Calculated properties

HSE06 ΔSCF on r2SCAN+rVV10 geometries predicts that a Cl atom (bonded to In) of intact adsorbed InCl3 on bare a-InGaZnO4 (adsorbed at a surface density of 0.86 × 10¹⁴ per cm²) (remark: not checked against measurements; one small patch, and a learned potential made the glass) has a core-level Cl 2p3/2 binding-energy shift (relative to Cl bonded to In in gaseous InCl3) of -1.72 eV.
HSE06-D3(BJ)//r2SCAN+rVV10 gives (dimethylamino)trimethylsilane adsorbed on (101) surface of α-cristobalite SiO2 with 4.9 single Si-OH groups per nm² (simulation cell cross-section 1.63 nm²) (remark: not checked against measurements) a molecular adsorption energy (negative if bound) of -1.05 eV.
HSE06 (partly with r2SCAN force constants) + T-matrix and Boltzmann transport predicts that an Y_Hf center in monoclinic HfO2 [P21/c, No. 14] (charge state -1, free-carrier scattering neglected, defect concentration 1 × 10²⁰ cm⁻³, directionally averaged) (remark: the same calculation in r2SCAN missed its lab check on dopants that give free carriers; the defect's scattering is probably a little low; the host's anharmonic force constants fit less well than usual) has a reduction of the lattice thermal conductivity at 300 K of 6.1 % and an added thermal resistivity at 300 K of 5.0 m K/kW.
rev-vdW-DF2//r2SCAN+rVV10 predicts that an inhibitor layer of acetylacetone (enol) (bound by Hacac + OH* → C5H7O2* + H2O) on w-CoO(0001) with a bridging OH density of 5.7 × 10¹⁴ cm⁻² (Co native oxide model) (simulation cell cross-section 1.40 nm²) (remark: r2SCAN+rVV10 missed its lab check on layers' densities and losses; this method nearly closes the oxide's gap) has a reaction energy per added molecule (from 0 to 0.7 per nm²) of -0.65 eV, a reaction energy per added molecule (from 0.7 to 1.4 per nm²) of -0.62 eV, a reaction energy per added molecule (from 1.4 to 2.1 per nm²) of -0.72 eV, a reaction energy per added molecule (from 2.1 to 2.8 per nm²) of -0.36 eV and a reaction energy per added molecule (from 2.8 to 3.6 per nm²) of 0.42 eV.
r2SCAN meta-GGA gives an O atom (bonded to 3 Ga; 3.53 Å from the defect) at interstitial H (charge +1; as a hydroxyl; nearest metals Ga at 2.5 Å, Ga at 2.6 Å, Ga at 2.6 Å, Ga at 3.2 Å and Ga at 3.3 Å) in Ga2O3 in the amorphous phase (remark: not checked against measurements; a learned potential made the glass; without the cell's charged background, about 0.2 eV higher per unit of positive charge; with the core hole its sign may differ) an initial-state O 1s binding-energy shift (relative to its element's mean in the defect-free film) of 0.40 eV and an initial-state O 1s binding-energy shift (relative to the same atom without the defect) of 0.02 eV.
DFT-LDA gives wurtzite AlN with 8.33% Zn and 8.33% Si on the cation sublattice ((0001) layer biaxially strained by -1%, one Al40Zn4Si4N48 quasirandom cell, no configurational averaging) (remark: not checked against measurements) a longitudinal sound speed along c at open circuit of 10.72 km/s.
ωB97M-V/SMD//B3LYP-D4 with no outer waters predicts that [CeF(OH)(H2O)5]+ in aqueous media (distorted capped trigonal prismatic, doublet) has a HOMO energy of -8.361 eV, a LUMO energy (may be a diffuse state) of 0.314 eV, a continuum solvation energy of -405.8 kJ/mol and a dipole moment (about the center of mass) of 6.84 D.
RPBE//rev-vdW-DF2 gives the reaction cyclo[C(CH3)(O)CHCHCHCH]* → (MeCp)* + O* on Rh(111) (remark: not checked against measurements) a reaction energy (each species adsorbed separately) of -0.84 eV.
r2SCAN+rVV10 gives a surface Mo atom (bonded to H and 10 Mo; level with the adsorbate-free surface's top heavy atom; one of 4 alike) beside reacted H2Se (split into Se (on Mo) and 2 × H (on Mo)) on pristine molybdenum (110) substrate (adsorbed at a surface density of 0.89 × 10¹⁴ per cm²) (remark: other products may be lower) a bond length Mo-H of 1.92 Å, a shortest bond length Mo-Mo of 2.65 Å and a longest bond length Mo-Mo of 3.14 Å.
RPBE//r2SCAN+rVV10 gives the etch reaction BaF2(s) + Hacac(g) → BaF(acac)(g) + HF(g) of solid BaF2 [Fm-3m] (remark: only r2SCAN+rVV10 has a lab check's verdict) an overall reaction energy per atom removed of 2.65 eV.
r2SCAN meta-GGA gives an In atom (bonded to 4 O and 1 H; to 5 O without the defect; 1.95 Å from the defect) at an O vacancy holding one H (charge +1; as H on metal; the missing O was bonded to 2 In and 2 Zn; nearest metals Zn at 1.9 Å, In at 2.1 Å, In at 2.3 Å, Zn at 2.9 Å and Zn at 3.5 Å) in amorphous In-Zn-O with In:Zn = 1:2 (remark: such values missed their lab check, which had only other elements; a learned potential made the glass) a quadrupole coupling C_Q of ¹¹⁵In of 266 MHz and a field-gradient asymmetry η of 0.40.
r2SCAN meta-GGA predicts that polar orthorhombic (Pca21) Hf0.5Zr0.5O2 ((001) film at 0% biaxial strain, one quasi-random Hf16Zr16O64 cell, uniform polarization reversal through the tetragonal structure) (remark: the same calculation in r2SCAN+rVV10 missed its lab check; real films switch at far lower fields) has an intrinsic coercive field from the path's steepest slope (forward) of 14.2 MV/cm and an intrinsic coercive field from the path's steepest slope (backward) of 14.1 MV/cm.
rev-vdW-DF2 gives the reaction CH3N* → CH2N* + H* on Al/Ir-terminated IrAl(110) (remark: not checked against measurements) a reaction energy (each species adsorbed separately) of -0.26 eV.
r2SCAN on r2SCAN+rVV10 geometries predicts that a Hf atom (in C9H24HfN3; bonded to 3 N, and to 2 N of the surface) of the adsorbed product of the step N-H* + Hf(NEtMe)4 → N-Hf(NEtMe)3* + HNEtMe on AlN(10-10) fully covered with Al-NH2 and N-H groups (one NH2 per top Al, one H per top N) (adsorbed at a surface density of 1.08 × 10¹⁴ per cm²) (remark: the product may have lower forms) has a Bader charge of Hf (ground state) of 2.40 e, a Bader charge of Hf (with the core hole, counting its charge) of 2.39 e and an adsorbate's gain of Bader electrons with the core hole (which overstates the charge transfer) of 0.32.
HISS gives the V_Si-V_N complex in beta-N4Si3 (N site with 3 Si ligands, mean bond length 1.73 Å, net spin moment 1 μB when the charge is -2 and 0 μB when it is -3) (remark: one charge is never the lowest (negative U); this method missed its lab check) a transition level above valence band (-2/-3) of 2.94 eV and a transition level below conduction band (-2/-3) of 3.69 eV.
scalar-relativistic r2SCAN gives the isolated neutral Fe–Ir diatomic system (lowest-energy electronic solution found, vs. two non-interacting atoms) (remark: not checked against measurements) an interaction energy (0.3 Å apart) of 10919.9 eV, an interaction energy (0.35 Å apart) of 7222.1 eV, an interaction energy (0.4 Å apart) of 4883.2 eV, an interaction energy (0.45 Å apart) of 3411.9 eV, an interaction energy (0.5 Å apart) of 2450.7 eV and an interaction energy (0.6 Å apart) of 1320.2 eV.
PBE0-D3(BJ)//ωB97X-D3(BJ) gives the gas-phase dissociative ionization e⁻ + IrOCl3 → IrCl3⁺ + O + 2 e⁻ (remark: not checked against measurements; a ground state's spin is unsure) a thermochemical threshold energy at 0 K of 13.14 eV.
unimolecular rate theory on ωB97M-V//PBE0-D3(BJ) predicts that gaseous ScCp2Cl (10 Pa in 100 Pa of N2) (remark: this method missed its lab check on main-group rates; faster routes may be missing; unsure, as CCSD(T) disagrees) has a log10 of an upper bound on the total one-step unimolecular decomposition rate in s⁻¹ (100 °C) of -39.3, a log10 of an upper bound on the total one-step unimolecular decomposition rate in s⁻¹ (200 °C) of -24.9, a log10 of an upper bound on the total one-step unimolecular decomposition rate in s⁻¹ (300 °C) of -15.9, a log10 of an upper bound on the total one-step unimolecular decomposition rate in s⁻¹ (400 °C) of -10.5 and a temperature at which an upper bound on the total one-step unimolecular decomposition rate reaches 0.01 s⁻¹ of 655 °C.
r2SCAN meta-GGA predicts that an O atom (bonded to 1 In and 4 Zn; 2.95 Å from the defect) at interstitial H (charge -1; as a hydroxyl; nearest metals Zn at 2.3 Å, Zn at 2.3 Å, In at 2.5 Å, Zn at 2.6 Å and Zn at 2.6 Å) in amorphous In-Zn-O with In:Zn = 1:5 (remark: such values missed their lab check; a learned potential made the glass; it may ionize in a larger cell; metals trap two of the electrons, and in HSE06 such forms are almost never as stable as charge +1; includes a lasting rearrangement of the glass; the sign means little, as η is near 1) has a quadrupole coupling C_Q of ¹⁷O of 1.53 MHz and a field-gradient asymmetry η of 0.96.
r2SCAN+rVV10 gives the band of the Si-Cl stretch of Cl bonded to Si (2 modes per cell) at the reacting site after the step SiH2Cl2(g) → SiH2Cl* + Cl* (at the two atoms of one dimer (bare Si and bare Ge)) on otherwise hydrogen-saturated 2×1 silicon (001) surface (supercell cross-section 2.4 nm²) (remark: the product may have lower forms) a harmonic wavenumber (intensity-weighted mean) of 542 cm-1 and a harmonic wavenumber with D in place of H of 529 cm-1.
rev-vdW-DF2 gives N in place of one Pt atom 4.0 Å below the Si-terminated PtSi(011) surface (axes b < a < c, N relaxes off the site) (remark: this method missed its lab check on pure metals) a substitution energy (N taken from gaseous NH3 minus 3/2 H2, Pt returned to solid Pt) of 2.03 eV.
r2SCAN meta-GGA gives one added water molecule (whole or as two hydroxyls) in amorphous In-Ga oxide (In:Ga = 2:1) (charge 0, as two hydroxyls, with O bonded to Ga at 1.86 Å, In at 2.16 Å, and O bonded to Ga at 1.87 Å, In at 2.17 Å) (remark: a learned potential made the glass) a highest harmonic wavenumber of the defect's atoms, with the host held of 3097 cm-1 and a mean Bader charge of that O of -1.32 e.
DFT-LDA predicts that polar orthorhombic (Pca21) ZrO2 with In on 3.12% of the cation sites and Nb on 3.12% of the cation sites (stress-free, one quasi-random Zr30InNbO64 cell, lowest unconstrained path found for polarization reversal in 32 formula units) (remark: not checked against measurements) has a switching barrier of 32.4 meV per formula unit.
optB88-vdW//rev-vdW-DF2 predicts that the reaction Ru(tmm)(CO)* → Ru(CO)* + tmm* on Ru/Si-terminated CsCl-type RuSi(110) (tmm: trimethylenemethane) (remark: this method puts whole depositions too far uphill) has a reaction energy (each species adsorbed separately) of 0.78 eV.
scalar-relativistic PBE0 gives the isolated neutral V–Rh diatomic system (lowest-energy electronic solution found, vs. two non-interacting atoms) (remark: not checked against measurements) an interaction energy (0.6 Å apart) of 969.3 eV, an interaction energy (0.7 Å apart) of 532.8 eV, an interaction energy (0.8 Å apart) of 299.0 eV, an interaction energy (0.9 Å apart) of 173.5 eV, an interaction energy (1 Å apart) of 102.8 eV and an interaction energy (1.1 Å apart) of 60.45 eV.
r2SCAN+rVV10//rev-vdW-DF2 gives surface decomposition of CH3CHCH3* to CH3CCH3* + H* on the Al termination of Al3Ti(110) (remark: not checked against measurements) a reaction energy (each species adsorbed separately) of 0.47 eV.
DFT (PBEsol) gives polar orthorhombic ZrO2 with Sn substituting for 6.25% of the cations (stress-free, Zr30Sn2O64 SQS supercell, one configuration) (remark: not checked against measurements) a mean optical permittivity of 5.50.
RPBE predicts that Mo vacancy in Mo5Si3 [I4/mcm] (remark: the same calculation in r2SCAN missed its lab check on diffusion in compounds) has a migration barrier (along c) of 1.95 eV and an activation energy of diffusion, formation plus migration (along c, stoichiometric crystal at 300 °C) of 2.95 eV.
HISS predicts that H-decorated O vacancy near the interface of amorphous SiO2 on amorphous InGaZnO4 (interface model 2) (at a depth of 2.3 Å in amorphous InGaZnO4 from interface 1) (remark: one site in one model; the defect moves or rebonds away from this site; an unsure charge correction; a lower structure may be missing; the passivant doesn't stay bonded at the defect; a nearby site is lower; a lower state of another sort isn't counted; includes a wider rearrangement of the stack; not checked against measurements) has a passivation reaction energy (negative if exothermic) exchanging atoms with H2 molecules (Fermi level at mid-gap of amorphous InGaZnO4) of -1.72 eV.
PBE0-D3(BJ) predicts that the gas-phase reaction Co(CO)2(NO)(N2) → Co(CO)2(NO) + N2 has a Co-N distance to the leaving ligand in the reactant of 1.913 Å, a total Wiberg-Mayer bond order to the leaving ligand of 0.34, a relaxed force constant of the bond that breaks of 117 N/m, a Bader charge on the leaving ligand in the reactant of -0.11 e and an electronic dissociation energy to unrelaxed fragments of 74 kJ/mol.
PBEsol ΔSCF on r2SCAN+rVV10 geometries predicts that an Al atom (bonded to 3 Cl, and to O of the surface) of intact adsorbed AlCl3 on amorphous Al2O3 with 7.2 OH per nm² (coverage 0.90 per nm²) (remark: not checked against measurements; one small patch, and a learned potential made the glass; the surface is metastable, as it has a lower form; a bond of the surface opens) has a core-level Al 2p3/2 binding-energy shift (relative to Al bonded to 3 Cl in gaseous AlCl3) of -2.66 eV.
r2SCAN meta-GGA gives Nb [Im-3m, No. 229] (pure shear stress on the (001) plane in the [100] direction) (remark: the structure may change to another form before the highest stress) a stiffness of the softest long-wavelength acoustic wave (at 29.8% shear strain) of 1.8 GPa.